crystal; symmetry; system; functional; remark; workfunction [eV]
VMnFeCo; F-43m; (110) surface, 6.0 Å film; r2SCAN meta-GGA; doubtful; 4.68